DFT results

Crystal, Symmetry, Functional, Result
Ca2OsH6, Fm-3m, PBEsol, volume 10.1 Å³/atom
orthorhombic NbAs₂O₆, No. 61, SevenNet-l3i5 (machine-learned potential), E_f -1.57 eV/atom